Computed values

We ran r²SCAN on orthorhombic ZnGeN2 (Pna21) (temperature: 300) and found that its lattice thermal conductivity along c at 300 K by the Boltzmann equation in r2SCAN is 66.72 W/(m K).
When orthorhombic BaBiCuTe3 (Pnma) (temperature: 300) is calculated with r²SCAN, the lattice thermal conductivity along c at 300 K by the Boltzmann equation in r2SCAN is 0.40 W/(m K).
When NaAlBiSb3 (Pnma) (temperature: 300) is calculated with r2SCAN+rVV10, the lattice thermal conductivity along c at 300 K by the Boltzmann equation in r2SCAN is 0.49 W/(m K).
When Cs4BeBi2 (R-3m) (temperature: 300) is calculated with r2SCAN+rVV10, the lattice thermal conductivity along c at 300 K by the Boltzmann equation in r2SCAN is 0.48 W/(m K).
When trigonal KAu3SnSi2Te6 (P312) (temperature: 300) is calculated with r2SCAN+rVV10, the lattice thermal conductivity along c at 300 K by the Boltzmann equation in r2SCAN is 0.65 W/(m K).
We ran r2SCAN+rVV10 on tetragonal Be3PdTe4 (P-4m2) (temperature: 300) and found that its lattice thermal conductivity along c at 300 K by the Boltzmann equation in r2SCAN is 5.86 W/(m K).
When tetragonal LiGaGe2N4 (I-42m) (temperature: 300) is calculated with r²SCAN, the lattice thermal conductivity along c at 300 K by the Boltzmann equation in r2SCAN is 75.06 W/(m K) and the rise in the lattice thermal conductivity in r2SCAN at 300 K with one isotope of each element is 13.7 %.
We ran r²SCAN on monoclinic RbAlSi7P2 (P21/m) (temperature: 300) and found that its lattice thermal conductivity along c at 300 K by the Boltzmann equation in r2SCAN is 2.98 W/(m K).
When monoclinic Rb4KTlCd2Ga2Se8 (P21) (temperature: 300) is calculated with r²SCAN, the lattice thermal conductivity along c at 300 K by the Boltzmann equation in r2SCAN is 0.32 W/(m K).
We ran r²SCAN on NiAs-type MgTe (P63/mmc) (temperature: 300) and found that its lattice thermal conductivity along c at 300 K by the Boltzmann equation in r2SCAN is 3.30 W/(m K).
When tetragonal CuAuAl2Te4 (I-4) (temperature: 300) is calculated with r²SCAN, the lattice thermal conductivity along c at 300 K by the Boltzmann equation in r2SCAN is 1.00 W/(m K).
We ran r²SCAN on tetragonal Hf2IrCuSn2 (I-42d) (temperature: 300) and found that its lattice thermal conductivity along c at 300 K by the Boltzmann equation in r2SCAN is 8.76 W/(m K).
When BaPtO3 (P63cm) (temperature: 300) is calculated with r²SCAN, the lattice thermal conductivity along c at 300 K by the Boltzmann equation in r2SCAN is 22.50 W/(m K).
We ran r²SCAN on cubic SnSi (F-43m) (temperature: 300) and found that its lattice thermal conductivity along c at 300 K by the Boltzmann equation in r2SCAN is 81.52 W/(m K).
When hexagonal CaWN2 (P63/mmc) (temperature: 300) is calculated with r²SCAN, the lattice thermal conductivity along c at 300 K by the Boltzmann equation in r2SCAN is 24.54 W/(m K).
When tetragonal ZnB2Se4 (I-4) (temperature: 300, grain: 20) is calculated with r²SCAN, the lattice thermal conductivity along c at 300 K by the Boltzmann equation in r2SCAN is 14.42 W/(m K).